First-principles data

Crystal	Space group	System	Method	Ru-Si bond length (most elongated bond of this type) under a tensile strain of 0% [angstrom]	Ru-Si bond length (most elongated bond of this type) under a tensile strain of 1% [angstrom]	Ru-Si bond length (most elongated bond of this type) under a tensile strain of 2.5% [angstrom]	Ru-Si bond length (most elongated bond of this type) under a tensile strain of 5% [angstrom]
ruthenium monosilicide	Pm-3m	in tension along [110], other stresses relaxed	r2SCAN meta-GGA	2.523	2.539	2.563	2.604